Within PBEsol, Cs2LiVI6 (space group P-3m1) (under uniaxial strain of +3% in the [0001] direction) is found to have a net magnetic moment of 0.20 μB/atom.

Within MS1, Sr2Cr3As2O2 (space group I4/mmm) (spins ferromagnetic) is found to have a net magnetic moment of 0.99 μB/atom.

Within OFR2, Fe13Sn3 (space group Pm-3m) is found to have a net magnetic moment of 1.86 μB/atom.

FeCo10Ni (space group Pmm2) (under an applied pressure of 20 GPa) was studied in PBEsol, where its net magnetic moment equals 1.48 μB/atom.

α-titanous chloride (keeping the VCl3 lattice) was studied in TPSS, where its net magnetic moment equals 0.25 μB/atom.

ScPtCo2 (space group P4/mmm) was studied in r2SCAN, where its net magnetic moment equals 0.70 μB/atom.

Within PBEsol, FeCo3Zn4 (space group P4/mmm) (+3% biaxial strain parallel to (001), zero out-of-plane strain) is found to have a net magnetic moment of 0.70 μB/atom.

Within r2SCAN, CsUAgS3 (space group Cmcm) is found to have a net magnetic moment of 0.33 μB/atom.

Within HSE06, Ag2Sb2MnSe6 (space group C2) (C2-type order, 67% pairs of dissimilar atoms) is found to have a net magnetic moment of 0.42 μB/atom.

Co2PdSiO4 (space group Fmm2) ((001) plane strained biaxially by -3%) was studied in HSE06, where its net magnetic moment equals 0.75 μB/atom.

SrVNiAs2 (space group I-4m2) was studied in LDA, where its net magnetic moment equals 0.19 μB/atom.

Within MS0, HfFe2In (space group P4/mmm) (keeping the TiFe2In lattice) is found to have a net magnetic moment of 0.81 μB/atom.

Within optB88-vdW, Ba2IrO4 (space group P2/m) is found to have a net magnetic moment of 0.14 μB/atom.

Within PBEsol, Zr4TiAl3 (space group Fmmm) is found to have a net magnetic moment of 0.02 μB/atom.

MgV2O5 (space group Cmcm) (+3.38% shear, axes [001] and [100]) was studied in HLE17, where its net magnetic moment equals 0.25 μB/atom.

SbNiF6 (space group R-3) (under an applied pressure of 1.5 GPa) was studied in PBEsol, where its net magnetic moment equals 0.15 μB/atom.

NbRu2Fe (space group P4/mmm) was studied in PBEsol+SOC, where its net magnetic moment equals 1.02 μB/atom.

Y2CoCrO6 (space group R-3) was studied in PBEsol+U+SOC, where its net magnetic moment equals 0.30 μB/atom.

paramelaconite (Cu4O3) (under uniaxial strain of +1.5% in the [100] direction) was studied in PBEsol, where its net magnetic moment equals 0.13 μB/atom.

Ag2Cu2O3 (space group I4_1/amd) was studied in PBEsol+SOC (remark: doubtful), where its net magnetic moment equals 0.07 μB/atom.

Within HSE06, trimanganese silicide (Mn3Si) (space group P6_3/mmc) (collinear up-up-down state) is found to have a net magnetic moment of 0.61 μB/atom.

CuMn2NbO6 (space group R3) was studied in HSE06, where its net magnetic moment equals 0.20 μB/atom.

NiAg2Mn2O6 (space group R3) was studied in PBEsol+SOC, where its net magnetic moment equals 0.18 μB/atom.

Within mBEEF, Mg5PrLu2 (space group I4/mmm) is found to have a net magnetic moment of 0.33 μB/atom.

LaNiNb2O7Cl (space group P4/mmm) was studied in HSE06, where its net magnetic moment equals 0.17 μB/atom.

Within LDA (VWN), CsMnO2 (space group Fd-3m) is found to have a net magnetic moment of 1.00 μB/atom.

Hf3Co4Al (space group R-3m) (keeping the Hf3Ru4Al lattice) was studied in LDA, where its net magnetic moment equals 0.24 μB/atom.

Within r2SCAN, Y2CoPt (space group P4/mmm) is found to have a net magnetic moment of 0.18 μB/atom.

Within LDA, RhCo6Al (space group P-6m2) is found to have a net magnetic moment of 1.06 μB/atom.

Within r2SCAN, LuV2O6 (space group C2/m) is found to have a net magnetic moment of 0.11 μB/atom.

antiperovskite tetramanganese nitride was studied in PBEsol, where its net magnetic moment equals 0.31 μB/atom. Experiment gives it a saturation moment per atom of 0.24 μB.

neptunium disilicide (NpSi2) (space group C2/c) (under uniaxial strain of +3.6% in the [010] direction) was studied in LDA, where its net magnetic moment equals 0.00 μB/atom.